crystal  case  method  remark  thermodynamic energy threshold E<sub>thr</sub> at 0 K [eV]
the gas-phase dissociative electron attachment e⁻ + GeHFCl → GeFCl + H⁻  -  ωB97M-V//ωB97X-D3(BJ)  not checked against measurements  0.33
the gas-phase dissociative ionization e⁻ + IrMeF → IrMe + F⁺ + 2 e⁻  -  PBE0-D3(BJ)//ωB97X-D3(BJ)  not checked against measurements; a ground state's spin is unsure  21.46
gas-phase dissociative electron attachment e⁻ + InMe(AsH3) → InMe⁻ + AsH3  -  ωB97M-V//ωB97X-D3(BJ)  not checked against measurements  0.00
gas-phase ion-pair formation e⁻ + InMeEt → InMe⁺ + C2H5⁻ + e⁻  -  B2GP-PLYP-D3(BJ)//ωB97X-D3(BJ)  not checked against measurements  8.48
capture of a free electron by vapor-phase RuCl(OH) with dissociation to RuCl⁻ + OH  -  r2SCAN-D4//ωB97X-D3(BJ)  not checked against measurements  2.46
gas-phase dissociative ionization e⁻ + BH(OEt) → B(OEt)⁺ + H + 2 e⁻  -  ωB97M-V//ωB97X-D3(BJ)  not checked against measurements  11.07
gas-phase dissociative ionization e⁻ + Sr(allyl)2 → Sr(allyl) + allyl⁺ + 2 e⁻  -  CCSD(T)//ωB97X-D3(BJ)  not checked against measurements  10.49
gas-phase ion-pair formation e⁻ + Rh(hfac)(CO)2 → Rh(CO)2⁺ + hfac⁻ + e⁻  hfac: hexafluoroacetylacetonato  B2GP-PLYP-D3(BJ)//ωB97X-D3(BJ)  not checked against measurements; a ground state's spin is unsure  8.43
the gas-phase dissociative electron attachment e⁻ + CF3CH=CHCF3 → CF3CHCCF3 + H⁻  parent molecule: (E)-1,1,1,4,4,4-hexafluoro-2-butene  PBE0-D3(BJ)//ωB97X-D3(BJ)  not checked against measurements  4.16
electron-induced heterolytic cleavage GeFBr → GeBr⁺ + F⁻ in the gas phase  -  CCSD(T)//ωB97X-D3(BJ)  not checked against measurements  9.34
gas-phase dissociative ionization e⁻ + tBuOH → OtBu⁺ (rearranged) + H + 2 e⁻  parent molecule: tert-butanol  PBE0-D3(BJ)//ωB97X-D3(BJ)  -  10.20
VOF⁺ + F + 2e⁻ channel in electron ionization of gaseous VOF<sub>2</sub>  -  PBE0-D3(BJ)//ωB97X-D3(BJ)  not checked against measurements  14.30